Sc<sub>3</sub>Ga<sub>5</sub>BAl<sub>3</sub>N<sub>12</sub> (P31m) (-1% biaxial strain in the (10-10) plane) was studied in DFT (PBEsol), where its volume equals 11.1 Å³ per atom.
Within PET-OMat-S (machine-learned potential), spinel MgAl<sub>2</sub>S<sub>4</sub> is found to have a lowest optical phonon at the zone centre (negative if imaginary) of 130.8 cm⁻¹.
Within SevenNet-0 (machine-learned potential), zincblende Si<sub>0.5</sub>Ge<sub>0.5</sub> (F-43m) (-0.75% biaxial strain in the (001) plane) is found to have an energy relative to the unstrained cell of 0.866 meV/atom and a mean in-plane stress, positive in tension of -0.849 GPa.
Within r2SCAN+rVV10, ordered Mo<sub>0.75</sub>W<sub>0.25</sub>Te<sub>2</sub> (Imm2) is found to have a longest distance from Te to its first shell of neighbours of 2.726 Å.